Simulation summary

r2SCAN+U run on Ni2FeTi3P6O24 (space group R3) finished: magnetic moment per atom = 0.00 μB per atom
r²SCAN run on Au3Sb (space group Cmcm) finished: 5d-projected local density of states at the Fermi level per eV per gold atom = 0.075, 5s-projected local density of states at the Fermi level per eV per antimony atom = 0.057, 5p-projected local density of states at the Fermi level per eV per antimony atom = 0.44